{"formula": "magnesia", "case": "vacancy–lithium defect pair (VMg–LiMg), charge -1, spin 1, about C2v symmetry, nucleus: O with 4 Mg at 2.10 to 2.20 Å and 1 Li at 2.22 Å, with the most spin, mean of 2 alike", "xc": "HSE06", "smallest-magnitude principal value of the ¹⁷O hyperfine tensor [MHz]": 36.6, "¹⁷O principal hyperfine coupling constant (middle by magnitude) [MHz]": 37.6, "¹⁷O principal hyperfine coupling constant (largest in magnitude) [MHz]": -144, "core-polarization contribution to the ¹⁷O isotropic hyperfine coupling constant [MHz]": 50.7}
{"formula": "alpha-AlF3(11-20)", "case": "reaction Al(HCOO)2* + F* + HCOOH(g) → Al(HCOO)3* + HF(g) at a top Al atom (originally bonded to 5 F), 1.39 nm² surface cell", "xc": "rev-vdW-DF2//r2SCAN+rVV10", "remark": "not checked against measurements; a state may be metastable", "ligand uptake energy (negative = exothermic) [eV]": -0.05}
{"formula": "hexagonal La2O3", "sg": "P-3m1", "case": "Ge on La's site, net spin 0 μB at charge -1 and 1 μB at charge -2", "xc": "HISS", "remark": "one charge is never the lowest (negative U); one vibration describes it poorly; such values missed their lab check", "Huang–Rhys factor in charge state -1, starting from the geometry of charge state -2": 75, "effective phonon frequency ħΩ for charge state -1 in the -1/-2 configuration coordinate diagram [meV]": 26, "effective phonon frequency ħΩ for charge state -2 in the -1/-2 configuration coordinate diagram [meV]": 20}
{"formula": "zirconium oxide", "sg": "P42/nmc, tetragonal", "case": "interstitial iron atom (Fe(i))", "xc": "DD-RSH-CAM", "remark": "a lower state may be missing; less sure for a partly filled d or f shell; this method missed its lab check", "transition level (2-/1+) above Ev [eV]": 6.11, "transition level (2-/1+) below Ec [eV]": 0.52}